{"formula": "orthorhombic Pb24O23S", "sg": "#38", "xc": "HSE06+D3", "net magnetization [μB/atom]": 0.00}